DFT results

Compound & Case & Functional & Remark & Result \\
\hline
the reaction HCOOH* → CHOH* + O* on Mo(110) precovered with 2.3 (EtCp) per nm² & 1.75 nm² cell & optB88-vdW//rev-vdW-DF2 & the same calculation in rev-vdW-DF2 missed its lab check on clean surfaces' barriers & E_a from the adsorbed reactant 0.61 eV; E_a of the reverse step, with the products adsorbed apart as the reference 1.66 eV \\
reaction Ru(dmpd)2* → Ru(CH3C(CH2)CC(CH2)CH3)(dmpd)* + H* on Ru(10-11) & dmpd: 2,4-dimethylpentadienyl & optB88-vdW//rev-vdW-DF2 & the same calculation in rev-vdW-DF2 missed its lab check; the barrier may be far too high, as the path may not begin at the reactant's lowest pose & E_a from the adsorbed reactant 0.87 eV; transition-state energy relative to the gas-phase reactant -0.94 eV \\
(CH3)2NNH2* → N(CH3)2* + NH2* on NH/Rh(111) (NH precoverage = 7.9 nm⁻²) & 1.01 nm² cell & optB88-vdW//rev-vdW-DF2 & the same calculation in rev-vdW-DF2 missed its lab check on clean surfaces' barriers; the layer rearranges into a higher form than its reference, and a lower one may exist & E_a from the adsorbed reactant 1.31 eV; transition-state energy relative to the gas-phase reactant 0.56 eV \\
decomposition of surface-bound HCHO to surface-bound CH2 and O on Ir(111) with 2.9 coadsorbed CH2CHCH2 per nm² & 1.03 nm² cell & r2SCAN+rVV10//rev-vdW-DF2 & the same calculation in rev-vdW-DF2 missed its lab check on clean surfaces' barriers & E_a from the adsorbed reactant 1.09 eV; E_a of the reverse step, with the products adsorbed apart as the reference 1.41 eV; difference in gas-referenced transition-state energy between the covered and clean surfaces (covered − clean) 0.08 eV \\
reaction C2H4* → 2 CH2* on Al/Cu-terminated θ-CuAl2(101) & - & optB88-vdW//rev-vdW-DF2 & the same calculation in rev-vdW-DF2 missed its lab check; the saddle has no imaginary mode on a rigid slab & E_a from the adsorbed reactant 0.93 eV; transition-state energy relative to the gas-phase reactant 0.38 eV \\
reaction Zr(CH3)Cp2* → ZrCp2* + CH3* on Si-terminated ZrSi2(021) (axes c < a < b) & - & RPBE//rev-vdW-DF2 & - & E_a from the adsorbed reactant 0.43 eV \\
reaction Al(EtCp)I* → Al(EtCp)* + I* on Al-terminated Ni2Al3(10-11) & - & rev-vdW-DF2 & this method missed its lab check & E_a from the adsorbed reactant 0.06 eV \\
reaction (MeCp)* → cyclo[C(CH2)CHCHCHCH]* + H* on Hf/N-terminated HfN(100) & - & r2SCAN+rVV10//rev-vdW-DF2 & the same calculation in rev-vdW-DF2 missed its lab check & E_a from the adsorbed reactant 1.06 eV \\
the reaction Ni(iPr-amd)2* → Ni(CH3CH(CH2)NC(CH3)NCH(CH3)CH3)(iPr-amd)* + H* on Al/Ni-terminated NiAl(110) precovered with 12.2 Al per nm² & 1.64 nm² cell, iPr-amd: N,N'-diisopropylacetamidinate & RPBE//rev-vdW-DF2 & the surface itself rearranges & E_a from the adsorbed reactant 1.40 eV \\
reaction Co(iPr-dad)2* → Co(iPr-dad)* + iPr-dad* on Co/Si-terminated CoSi(100) precovered with 5.1 Cl per nm² & 1.56 nm² cell, iPr-dad: 1,4-diisopropyl-1,4-diazabutadiene & rev-vdW-DF2 & this method missed its lab check on clean surfaces' barriers; the barrier may be far too high, as the path may not begin at the reactant's lowest pose; the surface itself rearranges; the layer rearranges into a higher form than its reference, and a lower one may exist; a lower path may have been missed; DFT didn't follow the whole path & E_a from the adsorbed reactant 2.52 eV; transition-state energy relative to the gas-phase reactant 0.61 eV \\
the reaction SiH2* → SiH* + H* on Co/Si-terminated CoSi2(110) & - & RPBE//rev-vdW-DF2 & the saddle has no imaginary mode on a rigid slab & E_a from the adsorbed reactant 0.00 eV \\
the reaction acac* → CH3C(O)CHC(CH2)O* + H* on Al/Cu-terminated η2-CuAl(001) (axes b < c < a) & acac: acetylacetonate & optB88-vdW//rev-vdW-DF2 & the same calculation in rev-vdW-DF2 missed its lab check & E_a from the adsorbed reactant 0.71 eV \\
the reaction AlH(CH3)2* → Al(CH3)2* + H* on Al-terminated RuAl(100) precovered with 1.9 tmm per nm² & 1.07 nm² cell, tmm: trimethylenemethane & RPBE//rev-vdW-DF2 & - & E_a from the adsorbed reactant 1.47 eV; E_a of the reverse step, with the products adsorbed apart as the reference 0.64 eV; transition-state energy relative to the gas-phase reactant 0.45 eV; difference in gas-referenced transition-state energy between the covered and clean surfaces (covered − clean) 0.74 eV \\
dissociation of adsorbed NbI5 into NbI4* and I* on Si-terminated NbSi2(10-12) bearing 6.5 CH3 per nm² & 1.53 nm² cell & optB88-vdW//rev-vdW-DF2 & the same calculation in rev-vdW-DF2 missed its lab check on clean surfaces' barriers; the surface itself rearranges; includes a transfer of charge that depends on the cell, and is probably overstated; the barrier may be far too high, as the path may not begin at the reactant's lowest pose; the layer rearranges into a higher form than its reference, and a lower one may exist; may include a further rebuilding of the surface & E_a from the adsorbed reactant 2.31 eV \\
reaction (Cp)* → CHCHCHCHCH* on Si-terminated Mo5Si3(110) & - & r2SCAN+rVV10//rev-vdW-DF2 & the same calculation in rev-vdW-DF2 missed its lab check & E_a from the adsorbed reactant 0.67 eV \\
CH2CH(CH2)NC(CH2)NC(CH2)CH2* → CH2C(CH2)NC(CH2)N* + CH2CHCH2* on the Ni/Si-terminated NiSi(010) surface (b < a < c) & - & RPBE//rev-vdW-DF2 & may include a sideways shift of the top layer, which this method favours & E_a from the adsorbed reactant 0.76 eV \\